r2SCAN run on Mg at the coincidence interface of Mo(110) with Ta-terminated WC-type TaN(0001), substituting on the most open Mo site, one solute atom per 1.05 nm², matched at 15:14 surface cells, rotated by 0.4°, TaN strained by 1.4% and -0.7% (remark: not checked against measurements; an idealized interface, with no sites tried inside the TaN) finished: segregation energy from substitutional solution in bulk molybdenum (negative when the solute is bound) = 0.16 eV
r2SCAN run on Mg at the Σ11 (113)[1-10] symmetric tilt grain boundary in bcc Mo, substituting for Mo 3.1 Å from the boundary plane, one solute atom per 0.99 nm² (remark: this method missed its lab check) finished: segregation energy from substitutional solution in bulk molybdenum (negative when the solute is bound) = -0.16 eV
r2SCAN run on interfacial Sb in the Mo(110)/Si₃N₄(0001) coincidence interface (beta polymorph of Si₃N₄), substitutional solute on the Mo sublattice at 1.2 Å from the interfacial plane, 1.05 nm² per solute, 15:2 supercell matching, rotation 19.5°, in-plane strain in Si₃N₄ of 3.6% and 1.5% (remark: not checked against measurements; an idealized interface, with no sites tried inside the Si3N4) finished: segregation energy from substitutional solution in bulk molybdenum (negative when the solute is bound) = -0.39 eV
r2SCAN run on Sb-segregated Mo(110)/TiN(001) coincidence interface, substitutional solute on the Mo sublattice at 3.2 Å from the interfacial plane, 0.84 nm² per solute, 12:10 supercell matching, rotation 26.2°, in-plane strain in TiN of -1.9% and -4.1% (remark: not checked against measurements; an idealized interface, with no sites tried inside the TiN) finished: segregation energy from substitutional solution in bulk molybdenum (negative when the solute is bound) = -0.80 eV
RPBE+D4 run on Mn at the CSL interface of Mo(110) with two graphene layers, solute density one per 1.12 nm², 16:22 coincidence cell, 6.2° rotation, graphene strained by -0.1% and -2.6% (remark: not checked against measurements; an idealized interface, with no sites tried inside the graphene; its dispersion energy is unsure; its electronic state is unsure) finished: minimum segregation energy over all sites, relative to a substitutional site in bulk Mo (negative if bound) = -0.41 eV